| Crystal | Symmetry | System | Theory | Remark | Result | experiment |
|---|---|---|---|---|---|---|
| CuZn2AlTe4 (copper zinc aluminum telluride) | I-42m, no. 121 | - | r2SCAN meta-GGA | - | average electronic part of the relative permittivity 8.228; n∞ (orientational average) 2.868 | - |
| Mg2GaBiO6 (magnesium gallium bismuth oxide) | R3, no. 146 | -4.5% biaxial strain in the (10-10) plane, other dimensions held | r²SCAN+D4 | - | average electronic part of the relative permittivity 4.320; n∞ (orientational average) 2.078 | - |
| GaGeKSe4 | I-4, no. 82 | - | AK13 | - | average electronic part of the relative permittivity 4.671; n∞ (orientational average) 2.161; birefringence (ne − no) -0.075 | - |
| CSSc2 | I-42d, no. 122 | - | DFT (PBEsol) | doubtful | average electronic part of the relative permittivity 12.67; n∞ (orientational average) 3.559 | - |
| Ag2SI4 | I4/m | - | EV93 | - | average electronic part of the relative permittivity 6.682; n∞ (orientational average) 2.585 | - |
| MgCdZn2Se4 | I-42m | - | DFT (PBEsol) | doubtful | average electronic part of the relative permittivity 6.703; directionally averaged lattice thermal conductivity κL at 300 K 6.836 W/mK; lattice thermal conductivity perpendicular to the c axis at 300 K 7.017 W/mK; c-axis phonon thermal conductivity κph at T = 300 K 6.475 W/mK; orientation-averaged phonon thermal conductivity at 300 K for isotopically pure material 7.032 W/mK; n∞ (orientational average) 2.589 | - |
| LaYMo2N6 (lanthanum yttrium molybdenum nitride) | Amm2, no. 38 | -1.5% biaxial strain in the (010) plane | r2SCAN meta-GGA | doubtful | average electronic part of the relative permittivity 8.744; n∞ (orientational average) 2.957 | - |
| AlInNa2S3Se | P1, no. 1 | - | r2SCAN meta-GGA | - | average electronic part of the relative permittivity 4.164; n∞ (orientational average) 2.041 | - |
| AgAt4In | I-4, no. 82 | -0.8% biaxial strain in the (001) plane | r²SCAN+D4 | - | average electronic part of the relative permittivity 5.020; n∞ (orientational average) 2.241 | - |
| rubidium dibromoiodate | P6_3/mmc, no. 194 | on the lattice of KIBr2 | r2SCAN meta-GGA | - | average electronic part of the relative permittivity 2.874; n∞ (orientational average) 1.695; birefringence (ne − no) 0.602 | - |
| SrTa2S6 (strontium tantalum sulfide) | P-31m, no. 162 | - | r²SCAN+D3(BJ) | - | average electronic part of the relative permittivity 7.905; n∞ (orientational average) 2.812 | - |
| Ba2SrV2O8 (barium strontium vanadium oxide) | R-3m, no. 166 | - | r²SCAN+D3(BJ) | - | average electronic part of the relative permittivity 3.653; n∞ (orientational average) 1.911; birefringence (ne − no) 0.027 | - |
| ZnGaNO | Pca21 | - | DFT (PBEsol) | doubtful | average electronic part of the relative permittivity 5.420; n∞ (orientational average) 2.328 | - |
| Rb3SeTaTe3 | R3m, no. 160 | - | N12 | - | average electronic part of the relative permittivity 4.520; n∞ (orientational average) 2.126 | - |
| MgSeO4 | I-4 | - | r²SCAN+D4 | - | average electronic part of the relative permittivity 2.111; n∞ (orientational average) 1.453; birefringence (ne − no) 0.004 | - |
| Ge2HfN4 | I-42d, no. 122 | - | DFT-LDA | - | average electronic part of the relative permittivity 7.088; n∞ (orientational average) 2.662; birefringence (ne − no) -0.071 | - |
| CaO3 (calcium oxide) | Aea2, no. 41 | - | BLYP | - | average electronic part of the relative permittivity 3.167; n∞ (orientational average) 1.780 | - |
| Ag2LiNbSSe3 | Cm, no. 8 | - | DFT (PBEsol) | - | average electronic part of the relative permittivity 4.982; n∞ (orientational average) 2.232 | - |
| InLi2S3SeY | Pm, no. 6 | - | DFT (PBEsol) | doubtful | average electronic part of the relative permittivity 7.226; n∞ (orientational average) 2.688 | - |
| Mg4ZnS2TeSe2 | Cm | - | r²SCAN+D4 | - | average electronic part of the relative permittivity 4.626; n∞ (orientational average) 2.151 | - |
| Al2AsGaIn2P4 | Imm2, no. 44 | - | DFT (PBEsol) | doubtful | average electronic part of the relative permittivity 10.31; n∞ (orientational average) 3.211 | - |
| ZrSn3O8 (zirconium tin oxide) | I-42m, no. 121 | - | DFT (PBEsol) | - | average electronic part of the relative permittivity 5.392; n∞ (orientational average) 2.322; birefringence (ne − no) -0.076 | - |
| H2SeSr2 | I4/mmm, no. 139 | - | DFT-LDA | - | average electronic part of the relative permittivity 5.240; n∞ (orientational average) 2.289; birefringence (ne − no) 0.018 | - |
| Cs3RbAu2P2 (cesium rubidium gold phosphide) | Pm, no. 6 | +3% biaxial strain in the (001) plane | DFT (PBEsol) | doubtful | average electronic part of the relative permittivity 7.247; n∞ (orientational average) 2.692 | - |
| BeAg2I4 (beryllium silver iodide) | I-42m, no. 121 | - | DFT-LDA | - | average electronic part of the relative permittivity 4.665; n∞ (orientational average) 2.160; birefringence (ne − no) 0.005 | - |
| Al5P3Sb2 | I-4m2, no. 119 | - | DFT (PBEsol) | doubtful | average electronic part of the relative permittivity 10.18; n∞ (orientational average) 3.190 | - |
| Cu2GaAlSe4 (copper gallium aluminum selenide) | I-4, no. 82 | - | r2SCAN meta-GGA | doubtful | average electronic part of the relative permittivity 8.097; directionally averaged lattice thermal conductivity κL at 300 K 6.952 W/mK; lattice thermal conductivity perpendicular to the c axis at 300 K 6.740 W/mK; c-axis phonon thermal conductivity κph at T = 300 K 7.377 W/mK; orientation-averaged phonon thermal conductivity at 300 K for isotopically pure material 7.010 W/mK; n∞ (orientational average) 2.845 | CuAl0.5Ga0.5Se2 (alloy, I-42d): electronic permittivity = 5.44 (single crystal, along c, from reflectivity at 3000-4000 cm-1, infrared reflectivity) |
| SSeZn2 | I-42d, no. 122 | - | DFT (PBEsol) | - | average electronic part of the relative permittivity 6.741; n∞ (orientational average) 2.596; birefringence (ne − no) 0.004 | - |
| Cs4BeAs2 | R-3m | - | GAM | doubtful | average electronic part of the relative permittivity 5.241; n∞ (orientational average) 2.289 | - |
| Ca2S2SeSn | C2, no. 5 | - | r2SCAN meta-GGA | - | average electronic part of the relative permittivity 8.412; n∞ (orientational average) 2.900 | - |
| BiBr5ClLi2Rb | P1, no. 1 | - | DFT (PBEsol) | - | average electronic part of the relative permittivity 3.303; n∞ (orientational average) 1.817 | - |
| CdGaInSe2Te2 | C2, no. 5 | at 1 GPa | AK13 | - | average electronic part of the relative permittivity 6.503; n∞ (orientational average) 2.550 | - |